HSE06 on r2SCAN geometries run on InGaZnO4 in the amorphous phase, O atom (bonded to 2 In and 2 Ga; 2.70 Å from the defect) at an O vacancy holding one H (charge +1; as H on metal; the missing O was bonded to 3 In and 1 Zn; nearest metals In at 2.1 Å, In at 2.3 Å, In at 2.4 Å, Zn at 2.4 Å and Zn at 3.0 Å) (remark: such values missed their lab check; a learned potential made the glass) finished: quadrupole coupling C_Q of ¹⁷O = 2.06 MHz
ωB97M-V//r2SCAN+rVV10 run on amorphous WO3 with 4.1 OH per nm² (a model of tungsten's native oxide), HfCl4 adsorbed on a full inhibitor layer of (dimethylamino)trimethylsilane (bound by SiMe3(NMe2) + H* → SiC3H9* + C2H7N; 2.7 per nm²), less one molecule per cell,, 1.46 nm² cell (remark: not checked against measurements; one patch of a glass that a learned potential made) finished: molecular adsorption energy (negative if bound) = -1.27 eV